DFT results

Crystal  System  Method  Remark  Result
bare W(100)  one impact of a neutral 25 eV He atom, incident along the normal, on a line that passes 1.86 Å from W at the top and 1.91 Å from W at the top, slab at 0 K, depths below the host's highest atom, negative above it  r²SCAN molecular dynamics  one trajectory, not a mean  depth coordinate of the projectile at time 276.2 fs 5.82 Å
a Ge dangling bond (backed by two Si and one Ge) near the interface of SiO2 on relaxed Si0.5Ge0.5(001)  0.5 Å into the Si0.5Ge0.5 from interface 2, total charge 0, reaction: Ge• + HF → Ge-F + H  r²SCAN+rVV10  one path at one site in one model; not checked against measurements  ΔE(∞), reactants and products each at infinite separation 0.96 eV
(CH3)3CN* release from Mo((CH3)3CN)2(N(CH3)2)2* to form Mo((CH3)3CN)(N(CH3)2)2* on Mo(321) bearing a coadsorbed O layer of 7.8 atoms per nm²  periodic surface cell of 1.67 square nanometres  harmonic transition-state theory on RPBE//rev-vdW-DF2  may be too fast, as any rise to the separated fragments isn't counted  log₁₀ of the reaction probability per gas-surface collision at 300 °C, without blocking by the layer -25.2
a (001) superlattice of perovskite BaTiO3 and BaZrO3  2 and 2 cation planes in turn, stress-free, space group Pnc2, pseudocubic axes a ≤ b  PBEsol on r²SCAN+rVV10 geometries  not checked against measurements  average BEC of Ba along a 2.80 e; avg. Ba Born effective charge (BEC, bb component) 2.80 e; mean barium Born dynamical charge along c 2.72 e; average BEC of Ti along a 5.10 e; avg. Ti Born effective charge (BEC, bb component) 5.10 e; mean titanium Born dynamical charge along c 6.02 e